First-principles data

compound & theory & remark & result \\
\hline
gas-phase reaction SiH3(NMe2) + HF → SiH2F(NMe2) + H2 & PBE0-D3(BJ) & not checked against measurements; the barrier from the reactants' complex may be much higher & ΔH‡ (298 K), one step, relative to separated reactants 93.2 kJ/mol; ΔS‡ (298 K, 1 bar), one step, relative to separated reactants -145 J/(mol K) \\
gas-phase abstraction from PtCl₂(CO)₂ by SiH₃ to form PtCl(CO)₂ and SiH₃Cl & ωB97M-V//ωB97X-D3(BJ) & this method missed its lab check on activation energies; strong spin-orbit coupling is left out & activation enthalpy ΔH‡ at 298 K for the doublet pathway from isolated reactants -65.1 kJ/mol \\
gas-phase reaction SiF3(NiPr2) → SiHF3 + iPrN=CMe2 & r2SCAN-D4//PBE0-D3(BJ) & not checked against measurements & single-step enthalpy barrier at 298 K 255.1 kJ/mol \\
gas-phase silylation reaction AlH(CH₃)₂ + Si₂H₆ → AlH(SiH₃)(CH₃) + SiH₃CH₃ & CCSD(T)//ωB97X-D3(BJ) & not checked against measurements & H(TS) − H(separated reactants) at 298 K on the singlet (S = 0) surface 135.8 kJ/mol \\
gas-phase reaction HCHO → CO + H2 & PBE0-D3(BJ) & the same calculation in ωB97M-V missed its lab check on main-group barriers & single-step activation enthalpy at 298 K 336.5 kJ/mol; activation entropy at 298 K and 1 bar (one step) 8 J/(mol K) \\
gas-phase reaction Ni(MeCp)2 + NH3 → Ni(MeCp)(NH2) + MeCpH & ωB97M-V//PBE0-D3(BJ) & not checked against measurements; the barrier from the reactants' complex may be much higher & ΔH‡ (298 K), one step, relative to separated reactants 131.2 kJ/mol; G_TS − ΣG(separated reactants) at 298 K and 1 bar, one step 177 kJ/mol; G_TS − ΣG(separated reactants) at 500 K and 1 bar, one step 208 kJ/mol; G_TS − ΣG(separated reactants) at 700 K and 1 bar, one step 240 kJ/mol \\
gas-phase abstraction Ru(EtCp)2 + CH3 → Ru(cyclo[C(CH2CH2)CHCHCHCH])(EtCp) + CH4 & ωB97M-V//ωB97X-D3(BJ) & this method missed its lab check on activation energies & activation enthalpy ΔH‡ at 298 K for the doublet pathway from isolated reactants 53.8 kJ/mol \\
gas-phase reaction AlCl2(OEt) → AlHCl2 + MeCHO & CCSD(T)//PBE0-D3(BJ) & not checked against measurements; the saddle lies below the separated products & single-step enthalpy barrier at 298 K 150.6 kJ/mol \\